First-principles data

DFT-PBEsol gives nitrogen at the boron position (site 3 of 3) in gadolinium tetraboride (GdB₄) (P4/mbm) (site fraction 1/32) a lattice constant a of 7.081 Å, a lattice constant c of 3.996 Å, a mean distance from the doped site to its 5 nearest neighbours of 1.785 Å and a change in volume per atom of -0.666 %. BEEF-vdW predicts that Pt₅Cu₂Ga (100) (Pbam) (d_slab = 10.7 Å) (remark: doubtful: it includes the strain energy of another functional's geometry) has a surface energy of 1.74 J/m2. WC gives NbRhAu (110) (I4mm) (d_slab = 7.1 Å) a density of states within about 0.2 eV of the Fermi level of 0.780 states/eV per atom. r²SCAN+D3(BJ) predicts that UTcC2 (Pnma) has a calculated band gap of 0.00 eV. HSEsol gives Hf₃Mo₂Pd (Cmmm) a density of states within about 0.4 eV of the Fermi level of 0.799 states/eV per atom. DFT-PBEsol gives Ga₂SiO₅ (Cmcm) a formation energy of -2.19 eV/atom. DFT-r2SCAN predicts that Ba₂Ag (101̄0) (P3̄m1) (d_slab = 12.3 Å) (remark: doubtful) has a density of states within about 0.2 eV of the Fermi level of 0.973 states/eV per atom. PET-OMAD-S (machine-learned potential) gives MgLa4Cu (P4/mmm) (remark: doubtful: it relaxed to a cell whose proportions differ from the given one's by over 8%) a bulk modulus of 33 GPa. DFT-HSE06 predicts that arsenic at the phosphorus position (site 1 of 2) in BaGe₇P₁₂ (R3̄) (site fraction 1/24) (remark: doubtful: it includes the strain energy of another functional's geometry) has a substitution energy of 0.06 eV. MACE-MPA-0 (machine-learned potential) gives Hf2NbMoC4 (R3m) a formation energy of -0.63 eV/atom. PET-OMat-S (machine-learned potential) predicts that rock-salt mercuric telluride has a bulk modulus of 51 GPa. In experiments on HgTe (F-43m), the bulk modulus is 45.5 GPa. PET-OMAD-S (machine-learned potential) gives a neutral arsenic monovacancy (site 1 of 3) in In₃Al₂As₅ (C2/m) (30-atom cell, μ_i = μ_i(pure element)) a formation energy of 0.35 eV. HSEsol gives PtS2 (R-3m) an electron effective mass of 0.33 m_e. DFT-PBEsol gives Mn21Au2C6 (R3m) (far pair) (remark: doubtful) a lattice constant a of 7.389 Å, a lattice constant c of 17.88 Å and a shortest distance between the two Au atoms of 4.310 Å. DFT-HSE06 predicts that EuCa₂Pb₄ (Immm) has a density of states within about 0.4 eV of the Fermi level of 0.399 states/eV per atom, a spin polarisation near the Fermi level of 3.81 % and a largest spin moment on one atom of 7.038 μB. PET-OMat-S (machine-learned potential) gives BaSrTe₂ (101̄0) (R3̄m) (d_slab = 8.3 Å) a surface energy of 0.62 J/m2. DFT-r2SCAN predicts that a neutral copper antisite on the selenium site in Sr₂Cu₂SSeF₂ (P4mm) (32 atoms/cell) has a largest spin moment on one atom of 0.064 μB. DFT-PBEsol predicts that Si substituting for Bi in YBiO3 (R3c) (1 in 6) has a substitution energy of -0.07 eV. HSE03 gives a (001)-oriented surface of strontium tellurate (SrTeO₄) (C2/c) (d_slab = 6.2 Å) an electron affinity of 4.57 eV. DFT-HSE06 predicts that LaZrNbN₃ (P2₁/m) has a density of states within about 0.4 eV of the Fermi level of 0.255 states/eV per atom. DFT-r2SCAN predicts that a neutral Ca vacancy (site 1 of 3) in Ca5Ga3 (Fmmm) (32-atom cell) has a mean outward shift of the defect site's first shell of neighbours of -0.035 Å and a largest shift of a host atom of 0.207 Å. DFT-PBEsol predicts that Mg₂Zn₃S₄Te (112̄0) (R3m) (d_slab = 3.9 Å) has a surface energy of 0.27 J/m2. DFT-HSE06 predicts that a neutral iridium monovacancy in RuIrNi₂Al₄ (R3̄m) (32-atom cell, μ_i = μ_i(pure element)) (remark: doubtful: it includes the strain energy of another functional's geometry) has a formation energy of 1.39 eV. r²SCAN+SOC gives RbSmSe₂ (R3̄m) a calculated band gap of 0.00 eV. DFT-PBEsol gives Ca₂PdPtAu₂Al₄ (Amm2) a formation energy of -0.77 eV/atom. MACE-MPA-0 (machine-learned potential) gives the (100) surface of Pb4SnSe5 (C2/m) (18.6 Å film) a surface energy of 0.27 J/m2. DFT-r2SCAN gives La₂Pd₄Ga₃Al (P4̄m2) a density of states within about 0.4 eV of the Fermi level of 0.648 states/eV per atom. MACE-MPA-0 (machine-learned potential) gives IrRhCo₂Al₄ (P4/mmm) an elastic constant C44 of 130.1 GPa, a highest zone-centre vibration of the computed cell of 421.9 cm⁻¹, an energy of mixing from RhCoAl2 and IrCoAl2 in the P4/mmm structure of 0.776 meV/atom, a Poisson's ratio (Hill average) of 0.276, a longitudinal speed of sound in a polycrystal of 6.441 km/s and a transverse speed of sound in a polycrystal of 3.583 km/s. DFT-HSE06 gives CoNi₃ (101̄0) (R3̄m) (d_slab = 6.4 Å) (remark: doubtful: the cells may be in different spin or electronic states, so their differences needn't come from the stated change) a work function of 4.08 eV. DFT-HSE06 gives Ti₄MnRh₃ (110) (P4/mmm) (d_slab = 6.3 Å) a density of states within about 0.2 eV of the Fermi level of 0.471 states/eV per atom. r²SCAN+rVV10 predicts that Zr₂Pt₃Se₁₀ (P3̄m1) has a density of states within about 0.4 eV of the Fermi level of 0.131 states/eV per atom. EV93 gives CsInBr₃ (110) (Fm3̄m) (d_slab = 16.1 Å) an electron affinity of 3.68 eV.